Within DFT-PBEsol, site-exchange disorder in Al3Pt2 (P-3m1, no. 164) (degree of long-range order η = 0.00, 1 for perfect order, 0 for a random alloy) (remark: the lattice partly rebuilt itself on relaxing; a cell changed shape, which a film might not allow; not fully relaxed) is found to have a density of states at the Fermi level of 0.29 states/(eV atom) and an E − E_perfect per atom of 0.306 eV per atom.

An unsupported (101) film with a thickness of 0.75 nm, made of copper dialuminide (CuAl2) (I4/mcm, no. 140) (12-atomic-layer slab, Al-terminated on both sides, unrelaxed spacing of 0.34 Å to the subsurface Cu layer, ordered F adlayer of 4.3 atoms/nm² on the top surface) was studied in RPBE on rescaled r²SCAN geometries, where its electronic density of states D(EF) per atom of the conducting material equals 0.494 states/(eV atom).